First-principles data

α-Sr2Cu(BO3)2 by r2SCAN+U -> energy of formation -2.7 eV/atom
A-site-ordered perovskite LaMn3Cr4O12 by r2SCAN+U -> energy of formation -2.5 eV/atom
La2Ni5B4 (space group C2/m) by r²SCAN -> energy of formation -0.5 eV/atom
Chevrel-phase lead molybdenum sulfide by r²SCAN -> energy of formation -0.8 eV/atom
B1 magnesium oxide, nonmagnetic calculation by r²SCAN -> energy of formation -3.0 eV/atom; vs observed: MgO (periclase, Fm-3m): formation enthalpy = -601.24 kJ/mol (298.15 K)
Gd4Mo4O11 (space group Pbam) by r²SCAN -> energy of formation -2.9 eV/atom
YMn2Ge2 (space group I4/mmm) by r²SCAN -> energy of formation -0.6 eV/atom
Mg5O4(OH)2 (space group R-3m) by r2SCAN+rVV10 -> energy of formation -2.6 eV/atom
Tl4TeSe5 (space group I4/m) by r2SCAN+rVV10 -> energy of formation -0.3 eV/atom
magnesium orthogermanate (space group P4122) by r2SCAN+U -> energy of formation -2.6 eV/atom
Be2Ge2AsP3 (space group C2) by r2SCAN+rVV10 -> energy of formation -0.3 eV/atom
CoTcSb2O6 (space group C2/c) by r2SCAN+U -> energy of formation -1.4 eV/atom
Ba2LaNbO6 (space group C2/m) by r2SCAN+rVV10 -> energy of formation -3.4 eV/atom
AuHf7O16 (space group P1) by r²SCAN -> energy of formation -3.2 eV/atom
Au2Bi3 (space group P63/mmc) by r²SCAN -> energy of formation 0.0 eV/atom
LaY3Sc4O12 (space group Pm) by HSE -> energy of formation -3.7 eV/atom